{"compound": "an O vacancy near the interface of Al2SiO5 on GaN(0001)", "system": "2.5 Å into the amorphous Al2SiO5 from interface 2, the N face, (000-1), of GaN against Al2SiO5, at a site bonded to 1 Al + 1 Si", "method": "DFT-HSE06", "remark": "one site in one model", "net spin polarization N↑ − N↓ in charge state 0 [μ_B]": 0.00, "minimum cross-vacancy Si-Al distance, q = 0 [Å]": 2.51}
{"compound": "amorphous oxide of In and Zn in the atomic ratio 5:1", "system": "O atom (neighbours Zn at 1.93 Å (which has 4 O), In at 2.05 Å (5 O), In at 2.13 Å (6 O)), defect-free, melt-quenched sample 5, broadened by 1 eV, energy scale aligned to the experimental peak of ZnO", "method": "r2SCAN with a full core hole", "remark": "not checked against measurements; a learned potential made the glass", "σ_peak (O K-edge absorption, 1st of 4 peaks) [Mb]": 1.03, "O K-edge XANES peak height (absolute cross section, 2nd of 4 peaks) [Mb]": 0.73, "σ_peak (O K-edge XAS, peak 3 of 4) [Mb]": 0.71, "O K-edge absorption cross section at the 4th of 4 peaks [Mb]": 0.61}
{"compound": "3C-silicon carbide", "space_group": "F-43m", "system": "Mg_Si, 3C polytype, charge -1, spin 1/2, about C3v symmetry, nucleus: Si with 4 C at 1.88 to 1.89 Å, 4.59 Å from the atom with the most spin, mean of 3 alike", "method": "DFT-HSE06", "remark": "the isotropic part lacks core polarization", "smallest-magnitude principal value of the ²⁹Si hyperfine tensor [MHz]": -0.85, "intermediate-magnitude principal value of the ²⁹Si hyperfine tensor [MHz]": -1.12, "largest-magnitude principal value of the ²⁹Si hyperfine tensor [MHz]": -4.90}
{"compound": "clean C54-TiSi2(001)", "system": "N atom (in C6H18HfN3; bonded to 2 C and Hf) of reacted HfCp(NMe2)3 (split into C6H18HfN3 (on Si and Ti) and C5H5 (on Ti)), surface concentration Γ = 0.64 nm⁻²", "method": "r2SCAN on r2SCAN+rVV10 geometries", "remark": "the thin slab distorts; the surface is metastable, as it has a lower form; other products may be lower; the hole is probably overscreened in this small cell; a charge-transfer final state, so the main line may lie higher", "N Bader charge (core-hole state, incl. hole charge) [e]": -1.19, "ΔN_Bader of the adsorbate (core-hole state minus ground state, overestimates charge transfer)": 0.81}
{"compound": "bare AlN (10-10) surface", "system": "reaction N2H4(g) → N2H3* + H* (dissociative adsorption; N2H3 goes to the Al atom and H to the N atom) at two top atoms that face each other across a trough (bare Al and bare N), 1.23 nm² surface cell", "method": "RPBE//r2SCAN+rVV10", "remark": "not checked against measurements", "E(pre-reaction complex) − E(surface) − E(gas-phase reactant) [eV]": -1.81, "ΔE from reactants at infinite separation to product [eV]": -2.44}
{"compound": "TiCpCl3 adsorbed on Si/Ti-terminated Ti5Si3(0001)", "method": "r2SCAN+rVV10//rev-vdW-DF2", "remark": "the same calculation in rev-vdW-DF2 missed its lab check; run without spin, with rev-vdW-DF2's change with spin added; the program warned about an electronic state", "energy of adsorption (negative = exothermic) [eV]": -2.69, "formation energy referenced to solid Ti and gas-phase CH4, HCl and H2 [eV]": -1.12}
{"compound": "amorphous oxide of Ga and Zn in the atomic ratio 1:1", "system": "O atom (neighbours Ga at 1.83 Å (which has 4 O), Ga at 1.87 Å (4 O), Zn at 2.07 Å (4 O)), defect-free, melt-quenched sample 6, broadened by 1 eV, energy scale aligned to the experimental peak of ZnO", "method": "r2SCAN with half a core hole", "remark": "not checked against measurements; a learned potential made the glass", "O K-edge peak absorption cross section (single peak) [Mb]": 1.45}
{"compound": "amorphous oxide of In and Ga in the atomic ratio 2:1", "system": "O atom (bonded to 3 In and 1 Ga; 3.93 Å from the defect) at an O vacancy (charge 0; the missing O was bonded to 2 In and 1 Ga; nearest metals In at 1.7 Å, In at 1.9 Å, Ga at 2.0 Å, In at 3.6 Å and In at 3.8 Å)", "method": "LAK on r2SCAN geometries", "remark": "such values missed their lab check; a learned potential made the glass", "¹⁷O quadrupole coupling constant (C_Q) [MHz]": 1.99}
{"compound": "GaSb", "space_group": "F-43m", "system": "C on Sb's site at the Ga core of the 30° Shockley partial, Burgers vector 1/6⟨112⟩, line along ⟨110⟩, glide plane (111), core structure: glide set, with its core atoms paired along the line, one defect per 17.3 Å of line", "method": "DFT-r2SCAN", "remark": "this method missed its lab check in Si; includes the potential of a charged line, which depends on the cell", "segregation energy to the dislocation with EF at VBM + 0.09 eV, sign chosen so that positive means attraction [eV]": 0.29, "segregation energy to the dislocation with EF at VBM + 0.36 eV, sign chosen so that positive means attraction [eV]": 0.29}
{"compound": "vacant Si site near the interface of SiO2 on 4H-SiC(11-20)", "system": "in 4H-SiC, 3.8 Å from interface 1, site coordinated by 4 C", "method": "DFT-HSE06", "remark": "one site in one model; a metastable level; the defect moves or rebonds away from this site; this method missed its lab check", "defect level (+1/-1) above EV of 4H-SiC [eV]": 2.10}
{"compound": "hydroxylated bixbyite Y2O3(111), with 3.1 bridging OH per nm²", "system": "reaction O-H* + O-Y(MeCp)2* → (O)2Y(MeCp)* + MeCpH (later ligand exchange; following O-H* + Y(MeCp)3 → O-Y(MeCp)2* + MeCpH; the grafted Y is bonded to one O and one OH of the surface), 1.94 nm² cell", "method": "r2SCAN+rVV10", "zero-point correction to the activation barrier (from the start of the path) [eV]": -0.09}
{"compound": "amorphous oxide of Ga and Zn in the atomic ratio 2:1", "system": "O atom (bonded to 2 Ga and 1 Zn; 3.45 Å from the defect) at interstitial H (charge +1; as a hydroxyl; nearest metals Ga at 2.3 Å, Zn at 2.5 Å, Zn at 2.5 Å, Ga at 2.9 Å and Ga at 3.1 Å)", "method": "HSE06 on r2SCAN geometries", "remark": "such values missed their lab check; a learned potential made the glass", "¹⁷O quadrupole coupling constant (C_Q) [MHz]": 5.52}
{"compound": "the gas-phase dissociation BMe2(NC4H8) → BMe2 + NC4H8", "system": "ligand: pyrrolidino", "method": "PBE0-D3(BJ)//ωB97X-D3(BJ)", "remark": "not checked against measurements", "BDE at 0 K [eV]": 5.11}
{"compound": "amorphous mixed oxide of indium, gallium and zinc in the atomic proportions 1:4:1", "system": "O atom (neighbours Ga at 1.85 Å (which has 4 O), Ga at 1.86 Å (4 O), In at 2.23 Å (5 O); 2.84 Å from the defect) at an O vacancy holding one H (charge +1; as H on metal; the missing O was bonded to 1 In and 2 Ga; nearest metals Ga at 2.1 Å, In at 2.5 Å, Ga at 2.6 Å, Ga at 3.2 Å and Ga at 3.4 Å)", "method": "HSE06 ΔSCF on r2SCAN geometries", "remark": "not checked against measurements; a learned potential made the glass; without the cell's charged background, about 0.2 eV higher per unit of positive charge", "oxygen 1s core-level binding energy minus its mean value in the film without defects [eV]": 0.71}
{"compound": "an As dangling bond (backed by two Ga and one As) near the interface of Al2O3 on As-terminated GaAs(001)", "system": "1.6 Å into the GaAs from interface 2, the lower As-terminated (001) face of GaAs against Al2O3, total charge 0, reaction: As-H + H′2 → As-H′ + HH′", "method": "HSE06 + transition-state theory with a kT/h prefactor", "remark": "one path at one site in one model; an end point may not be fully relaxed; more than one step, with one saddle converged; the path dips below its start; not checked against measurements", "log10 of the forward rate constant (s⁻¹) from the ZPE-corrected barrier at 125 °C": 3.6, "log10 of the forward rate constant (s⁻¹) from the ZPE-corrected barrier at 400 °C": 7.7}
{"compound": "w-Zn0.67Mg0.33O:Ca with Ca at 16.7% of cation sites", "system": "zero pressure, one Zn24Mg16Ca8O48 SQS, single-domain state", "method": "DFT (LDA)", "remark": "not checked against measurements", "stiffness matrix element C11 [GPa]": 187, "stiffness matrix element C12 [GPa]": 119, "stiffness matrix element C13 [GPa]": 108, "stiffness matrix element C33 [GPa]": 138, "stiffness matrix element C44 [GPa]": 41}
{"compound": "CH3NC(CH2)N adsorbed on the Al-terminated NiAl(100) surface", "method": "r2SCAN+rVV10//rev-vdW-DF2", "remark": "the same calculation in rev-vdW-DF2 missed its lab check", "formation energy taking CH4(g), NH3(g) and H2(g) as reference states [eV]": 1.25}
{"compound": "Si–N bond-breaking reaction between OH⁻ and a cluster mimicking silicon nitride (SiF3-N(SiH3)2) under aqueous conditions", "system": "no additional explicit H2O molecules, 1 mol/L etchant, associative route", "method": "ωB97M-V/SMD//B3LYP-D4", "remark": "this method missed its lab check; with so few waters the barrier may be far off; ωB97M-V's Si-N barriers are far below those from measured etch rates", "ΔG‡ at 25 °C (maximum rise in G from the reactants or any prior minimum) [kJ mol⁻¹]": 100.1, "decadic logarithm of the Eyring–Polanyi rate per bond in s⁻¹ at 25 °C with etchant at 1 mol dm⁻³": -4.7}
{"compound": "amorphous oxide of In and Zn in the atomic ratio 1:3", "system": "O atom (bonded to 1 In and 3 Zn; 3.49 Å from the defect) at an O vacancy holding one H (charge -1; as H on metal; the missing O was bonded to 1 In and 3 Zn; nearest metals Zn at 1.5 Å, Zn at 1.9 Å, In at 2.2 Å, Zn at 2.7 Å and Zn at 2.9 Å)", "method": "DFT-r2SCAN", "remark": "such values missed their lab check; a learned potential made the glass; it may ionize in a larger cell; metals trap two of the electrons, and in HSE06 such forms are almost never as stable as charge +1", "¹⁷O quadrupole coupling constant (C_Q) [MHz]": 1.06, "quadrupolar asymmetry parameter ηQ": 0.84}
{"compound": "clean m-HfO2(-111)", "system": "B atom (bonded to 3 F, and to O of the surface) of intact adsorbed BF3, surface concentration Γ = 0.76 nm⁻²", "method": "HSE06 ΔSCF on r2SCAN+rVV10 geometries", "remark": "its lab check passed, but had no case like this", "B 1s binding energy (referenced to the vacuum level of the adsorbate-free surface, calibrated to one measured line) [eV]": 199.17}
{"compound": "amorphous MgSiO3 network", "system": "reaction Si-O + H2 → Si-H + H-O of one molecule with one Si-O bond, at one 1.65 Å bond of the attacked SiO4 unit, selected for low transition-state energy, the leaving O bound to 1 Si and 2 Mg at 93° and 113° from the bond", "method": "r2SCAN+rVV10", "remark": "not checked against measurements; a learned potential made the glass; the search is unsure in glasses with a metal", "initial-state energy (molecule next to the bond) referenced to the free gas and the bare glass [eV]": 0.10}
{"compound": "hydroxylated α-cristobalite SiO2(101) (single silanols, 4.9 OH/nm²)", "system": "band of the rock of CH3 bonded to N (the 3rd highest in wavenumber of 3 such; 4 modes per cell) at the reacting site after the step O-H* + HfCp(NMe2)3 → O-Hf(C5H5)(NMe2)2* + HNMe2, 1.6 nm² supercell", "method": "r2SCAN+rVV10", "remark": "such values missed their lab check in r2SCAN+rVV10; the product may have lower forms", "ω_harm (intensity-weighted mean) [cm⁻¹]": 1082, "harmonic vibrational frequency upon H-to-D isotopic substitution [cm⁻¹]": 828}
{"compound": "cassiterite (tin dioxide)", "system": "S_O, charge +1, spin 1/2, about C2v symmetry, nucleus: S with 3 Sn at 2.36 to 2.40 Å, part of the defect and with the most spin", "method": "r2SCAN on HSE06 geometries", "remark": "this charge is never the stable one", "³³S NQCC [MHz]": -25.9, "∫(ρ↑ − ρ↓) dV over the atom's Voronoi cell [electrons]": 0.693}
{"compound": "zinc blende cadmium telluride", "space_group": "F-43m", "system": "Cl_Te, dopant-favourable growth limit, (Δμ_Cl, Δμ_Te) = (-2.14, -1.03) eV with respect to the elements", "method": "r2SCAN+rVV10 with HSE06 band edges", "remark": "not checked against measurements", "formation energy at the VBM for charge state +1 [eV]": -0.34, "formation energy at the VBM for charge state -1 [eV]": 2.88, "defect formation energy E^f for a mid-gap Fermi level [eV]": 0.44}
{"compound": "extra O atom at an interstitial site near the amorphous HfO2/amorphous InGa3Zn2O8 interface", "system": "in a-HfO2, 3.4 Å from interface 2, nearest neighbours 2 Hf + 1 O (q = +2) and 3 Hf (q = -2), EF at the top of the a-InGa3Zn2O8 valence band, vs. O2 molecules", "method": "HISS", "remark": "one site in one model; not checked against measurements", "formation energy (q = 0) [eV]": 0.98}
{"compound": "ZrCl4 + CH3C(O)OH → Zr(CH3C(O)O)Cl3 + HCl (protonolysis, gas phase)", "method": "CCSD(T)//ωB97X-D3(BJ)", "remark": "the same calculation in ωB97M-V missed its lab check on activation energies; its basis overbinds saddles with such heavy atoms, so the barrier is probably too low", "enthalpy of the singlet transition state relative to the separated reactants at 298 K [kJ mol⁻¹]": -2.6}
{"compound": "0.25 ML O(hcp)/Ru(0001)-(2×2)", "system": "C atom (bonded to 3 H and C; C-C 1.52 Å) of intact adsorbed ZnEt2, surface concentration Γ = 0.57 nm⁻²", "method": "r2SCAN ΔSCF on r2SCAN+rVV10 geometries", "remark": "its lab check passed, but had no case like this; at best metastable, as a reacted form is lower", "BE(C 1s) relative to the Fermi edge with single-line experimental calibration [eV]": 283.89}
{"compound": "sublimation 1/2 Al2(C11H23NO3)2(Me)2(s) → AlC12H26NO3(g) (C11H23NO3 has SMILES COCCN(CC(C)(C)[O-])CC(C)(C)[O-])", "system": "molecular crystal, space group P-1, Z = 1 in the primitive cell", "method": "rev-vdW-DF2", "remark": "this method missed its lab check on differences between like compounds; probably too high, as the crystal has no thermal expansion or disorder", "ΔS_sub(298 K, 1 bar) [J/(mol K)]": 262}
{"compound": "amorphous mixed oxide of indium, gallium and zinc in the atomic proportions 4:2:3", "system": "In atom (bonded to 6 O; 3.96 Å from the defect) at an O vacancy with one H 3.5 Å away (charge -1; as H on metal; the missing O was bonded to 3 In and 1 Zn; the metals nearest to the vacant site are In at 1.9 Å, In at 2.2 Å, In at 2.2 Å, In at 2.4 Å and Zn at 2.9 Å)", "method": "DFT-r2SCAN", "remark": "such values missed their lab check, which had only other elements; a learned potential made the glass; it may ionize in a larger cell; metals trap two of the electrons, and in HSE06 such forms are almost never as stable as charge +1", "¹¹⁵In quadrupole coupling C_Q (eQV_zz/h) [MHz]": 222, "quadrupolar asymmetry parameter ηQ": 0.76}
{"compound": "hexagonal gallium nitride", "system": "S_N–N_i, ground-state structure at each charge state q", "method": "DFT-HSE06", "remark": "the pair may not be bound; not checked against measurements", "donor level (+/0) above Ev [eV]": 1.08, "pressure coefficient of the (+1/0) transition level relative to the valence band maximum [meV/GPa]": -2, "d(EC − ET)/dp, +1/0 level [meV/GPa]": 40}
{"compound": "interstitial Ti in amorphous HfO2", "system": "q = +4 e, Fermi level in mid-gap, arithmetic mean over the global-minimum sites of the cells", "method": "r2SCAN+rVV10 on r2SCAN geometries", "remark": "not checked against measurements; a learned potential made the glass", "formation energy in the Ti-rich limit (bulk Ti reference) [eV]": -3.49, "solution energy referenced to the isolated Ti atom [eV]": -8.36}
{"compound": "gas-phase dissociative electron attachment e⁻ + PCl2(NEt2) → PCl2⁻ + NEt2", "method": "CCSD(T)//ωB97X-D3(BJ)", "remark": "not checked against measurements", "minimum energy thermochemically required for the reaction at 0 K [eV]": 1.52}